Compound	Symmetry	Case	Functional	Result
KBaScWO6	P42/mmc	(111) surface	r2SCAN	E_surf 1.25 J/m²
Li2PbW3O12	C2/c	-	r²SCAN+U	density 7.42 g/cm^3; energy relative to the most stable decomposition products 37 meV atom⁻¹